DFT results

Q: What does DFT-r2SCAN give for VTc2Ge (Fm-3m)?
A: The mass density is 9.69 g/cm3, the formation energy with respect to competing phases is -38 meV per atom, the cohesive energy is 5.64 eV/atom and the DOS at EF is 0.47 per eV per atom.

Q: What does r²SCAN+rVV10 give for (H3O)I (R3m)?
A: The mass density is 3.03 g/cm3, the formation energy with respect to competing phases is -17 meV per atom and the cohesive energy is 2.96 eV/atom.

Task: estimate the DFT-r2SCAN result for Zr2BS MAX phase.
Answer: mass density 5.65 g/cm3, formation energy with respect to competing phases -51 meV per atom, cohesive energy 6.50 eV/atom and DOS at EF 0.39 per eV per atom

Q: What does r²SCAN+rVV10 give for orthorhombic Nd2Ti3O8Cl2 (Pbcn)?
A: The mass density is 4.93 g/cm3 and the formation energy with respect to competing phases is -5 meV per atom.

When NiP3 (Im-3) is measured, the density is 4.19 g/cm³.
Task: estimate the DFT-r2SCAN result for cubic NiP3 (Im-3).
Answer: mass density 4.25 g/cm3, formation energy with respect to competing phases -6 meV per atom, cohesive energy 4.04 eV/atom and DOS at EF 0.48 per eV per atom

Q: What does r²SCAN+rVV10 give for orthorhombic Rb2WS4 (Pnma)?
A: The mass density is 3.85 g/cm3, the formation energy with respect to competing phases is -117 meV per atom and the cohesive energy is 4.36 eV/atom.

Task: estimate the DFT-r2SCAN result for triclinic Cu3Nb2O8 (P-1).
Answer: mass density 5.59 g/cm3, formation energy with respect to competing phases 28 meV per atom and cohesive energy 5.52 eV/atom

Q: What does r²SCAN+U give for ZnCrO(PO4) (C2/c)?
A: The mass density is 4.22 g/cm3 and the formation energy with respect to competing phases is 54 meV per atom.

Task: estimate the DFT-r2SCAN result for cubic Rh7In (Fm-3m).
Answer: mass density 12.08 g/cm3, formation energy with respect to competing phases 30 meV per atom, cohesive energy 5.16 eV/atom and DOS at EF 0.92 per eV per atom

Q: What does DFT-r2SCAN give for orthorhombic Mn8Al (Fmmm)?
A: The mass density is 6.04 g/cm3, the formation energy with respect to competing phases is 29 meV per atom, the cohesive energy is 3.32 eV/atom and the DOS at EF is 0.44 per eV per atom.

Q: What does DFT-r2SCAN give for orthorhombic Fe5Ir3 (Cmmm)?
A: The mass density is 13.46 g/cm3, the formation energy with respect to competing phases is 11 meV per atom, the cohesive energy is 5.76 eV/atom and the DOS at EF is 0.30 per eV per atom.

Task: estimate the vdW-DF-cx result for cubic In7Te (Fm-3m).
Answer: mass density 7.12 g/cm3, formation energy with respect to competing phases 41 meV per atom and DOS at EF 0.39 per eV per atom

In the lab, VF3 (R-3c) shows a density of 3.363 g/cm³ (292 K).
Task: estimate the r²SCAN+U result for rhombohedral VF3 (R-3c).
Answer: mass density 3.57 g/cm3 and formation energy with respect to competing phases -127 meV per atom

Task: estimate the DFT-r2SCAN result for rhombohedral ordered Zr0.75Ti0.25Fe2 (R3m).
Answer: mass density 7.32 g/cm3, formation energy with respect to competing phases 2 meV per atom, cohesive energy 5.13 eV/atom and DOS at EF 0.61 per eV per atom

Task: estimate the r²SCAN+rVV10 result for PrInO3 perovskite.
Answer: mass density 7.34 g/cm3 and formation energy with respect to competing phases -40 meV per atom

Task: estimate the r²SCAN+rVV10 result for orthorhombic RbGe3As3 (Pnma).
Answer: mass density 4.80 g/cm3, formation energy with respect to competing phases -10 meV per atom and cohesive energy 3.43 eV/atom